First-principles data

r2SCAN+D3(BJ) predicts that In4SSe3 (space group P3m1) has a calculated widest DOS gap near the Fermi level EF of 0.942 eV and a calculated HOMO-LUMO gap of 0.942 eV.
PBE0@PBE gives an isolated sheet of BiCdClO2 a calculated widest DOS gap near the Fermi level EF of 5.070 eV and a calculated HOMO-LUMO gap of 5.070 eV.
GLLB-SC gives a sheet of MoS2 a calculated widest DOS gap near the Fermi level EF of 2.290 eV and a calculated HOMO-LUMO gap of 2.290 eV.
DFT-PBE gives Al replacing Mg (Al_{Mg}) (3-fold site) in AsIMg2 (space group P3m1) (biaxially strained by -0.75% in the ordered crystal's own (0001) plane, 1 out of 18) a calculated widest DOS gap near the Fermi level EF of 1.019 eV and a calculated HOMO-LUMO gap of 0.000 eV.
DFT-HSE06 gives Cd2GeS8SiZn2 (space group C2/m) (remark: doubtful) a calculated widest DOS gap near the Fermi level EF of 0.966 eV.
HSE06+D3(BJ) gives a neutral Zn vacancy (site 3 of 3) in Zn3TeO6 (space group R3) (40-atom cell) a calculated widest DOS gap near the Fermi level EF of 2.636 eV, a calculated HOMO-LUMO gap of 0.096 eV, a net μ_spin per cell of 2 μ_B and a maximum local spin moment of 0.195 μ_B.
DFT (LDA) predicts that a neutral Sc-site vacancy (V_{Sc}) in InN2Sc (space group R-3m) (28-site supercell) (remark: doubtful: the moment doesn't fit the electron count, so bands are partly filled on this k-mesh) has a calculated widest DOS gap near the Fermi level EF of 1.865 eV and a calculated HOMO-LUMO gap of 0.000 eV.
DFT-PBE gives a neutral Al-site vacancy (V_{Al}) (site 1 of 4) in Al4InP5 (space group Cm) (30-site supercell) (remark: doubtful: the moment doesn't fit the electron count, so bands are partly filled on this k-mesh) a calculated widest DOS gap near the Fermi level EF of 0.861 eV and a calculated HOMO-LUMO gap of 0.000 eV.